Mg3Zn5Te8 (Pmm2, orthorhombic), Pmm2 ordering, 25% unlike pairs by GGA-PBEsol => E_f -0.55 eV/atom
La5Co4HgGa15 (I4mm, tetragonal) by GGA-PBE => length of lattice vector a 4.340 Å, lattice constant c 52.52 Å